At the rMS-RPBEl level, monoclinic Au2InScO6 (P2/m, No. 10) shows a me* of 2.95 m0. At the DFT-PBEsol level, orthorhombic Cs2SiAsP (Ima2, No. 46) shows a me* of 0.54 m0. According to r²SCAN+SOC, trigonal AlLa3S6 (P3m1, No. 156) has a me* of 1.68 m0. According to rVV10, trigonal Zr3HfSSe7 (P3m1, No. 156) has a me* of 0.51 m0. At the rMS-RPBEl level, rhombohedral AlGa2BN4 (R3m, No. 160) shows a me* of 0.25 m0. According to AM05, PbSnS3 (C2/m) has a me* of 0.32 m0. According to LMBJ, cubic RbCsTe (F-43m, No. 216) has a me* of 0.42 m0. According to DFT-r2SCAN, Na2AsH (I4mm) has a me* of 0.20 m0.